First-principles data

[LAK] pyrite-type SiN₂, Si-site Au, substituted fraction x = 1/8 (remark: doubtful: it includes the strain energy of another functional's geometry): substitution energy = 8.32 eV
[DFT (PBEsol)] AlIn₂Zr [I4/mmm], Al-site Si, substituted fraction x = 1/9: substitution energy = -0.10 eV
[PET-OMat-S (machine-learned potential)] Ca5Ir3O12 [P-62m], Er substituting for Ca (6-fold site), 1 in 10: substitution energy = -2.32 eV
[r2SCAN meta-GGA] Zn₂Cd₄STe₅ [P1], Zn-site Mg (site 1 of 2), substituted fraction x = 1/6: substitution energy = -1.02 eV
[PET-OMat-S (machine-learned potential)] CoPtNiAl [Cm], Fe substituting for Al, 1 in 9: substitution energy = 0.60 eV
[r2SCAN meta-GGA] gamma-Ti3O5 [C2/c], Ru substituting for Ti (site 2 of 2), 1 in 12: substitution energy = 4.62 eV
[MACE-MPA-0 (machine-learned potential)] Al₆Cu₃Ni₂Pt [P4mm], Ni-site Ag (site 1 of 2), substituted fraction x = 1/8: substitution energy = 1.69 eV
[r²SCAN+D3(BJ)] Hf5Se7Te3 [P3m1], Nb substituting for Hf (site 5 of 5), 1 in 15 (remark: doubtful: it includes the strain energy of another functional's geometry): substitution energy = 1.99 eV
[DFT-LDA] Y₄CSeS₂ [P2/m], S-site B (site 2 of 2), substituted fraction x = 1/8 (remark: doubtful: it includes the strain energy of another functional's geometry): substitution energy = 5.49 eV
[MS-B86bl] AlFeRu₂ [R3̄m], Ru-site Au, substituted fraction x = 1/16 (remark: doubtful: it includes the strain energy of another functional's geometry): substitution energy = 0.43 eV
[DFT (PBEsol)] SnPd₂Sc₂ [P4/mbm], Sn-site Pb, substituted fraction x = 1/6: substitution energy = 0.59 eV
[MACE-MPA-0 (machine-learned potential)] LiSrP [P-6m2], Lu substituting for Sr, 1 in 8: substitution energy = 0.37 eV
[DFT (PBEsol)] pyrochlore manganese pyroantimonate, O-site F (4-fold site), substituted fraction x = 1/28 (remark: not the ground state): substitution energy = -1.31 eV
[DFT-LDA] infinite-layer CuCaO₂, O-site S, substituted fraction x = 1/16 (remark: doubtful: it includes the strain energy of another functional's geometry): substitution energy = 3.29 eV
[SOGGA] Ti2NbRuAl4 [Pmmm], Ta substituting for Nb, 1 in 4 (remark: doubtful: it includes the strain energy of another functional's geometry): substitution energy = 0.22 eV
[DFT (PBEsol)] Ge₂Si₅C [Cm], Si-site Sn (site 4 of 5), substituted fraction x = 1/30: substitution energy = 0.17 eV